{"formula": "SiH3(NEt2) adsorbed on bare Ru(0001)", "case": "coverage 0.99 per nm², reacted: split into SiC4H10N (on Ru) and 3 × H (on Ru), 2 Si-H and 1 C-H bonds opened", "xc": "r2SCAN+rVV10", "net Bader charge on the adsorbate's original atoms [e]": -0.61, "work function change on adsorption [eV]": -1.07}
{"formula": "H/Si(001)-(2×1), H-covered everywhere but the reaction site", "case": "reaction PH2* + H* → PH* + H2(g) (elimination from an adsorbed fragment; the group's H leaves with the other site's H, and its P atom bonds to that site) at the two atoms of one dimer (Si-PH2 and Si-H), surface cell area 2.36 nm²", "xc": "RPBE//r2SCAN+rVV10", "remark": "not checked against measurements", "reaction energy (to the separated products) [eV]": 0.99, "reaction energy (to the adsorbed products, before desorption) [eV]": 1.03, "desorption energy of the gaseous product [eV]": -0.05}
{"formula": "amorphous mixed oxide of indium, gallium and zinc in the atomic proportions 1:3:6", "case": "O atom (bonded to 1 Ga and 3 Zn at 1.87 to 2.11 Å), quenched sample no. 4, free of defects", "xc": "HSE06 on r2SCAN geometries", "remark": "such values missed their lab check; a learned potential made the glass", "quadrupole coupling C_Q of ¹⁷O [MHz]": -3.37}
{"formula": "4H-SiC", "sg": "P63mc", "case": "Ir on Si's site, on the hexagonal site of Si, net spin 2 μB at charge -1 and 3 μB at charge -2", "xc": "HSE06 hybrid DFT", "transition level above valence band (-1/-2) [eV]": 2.80, "transition level below conduction band (-1/-2) [eV]": 0.34}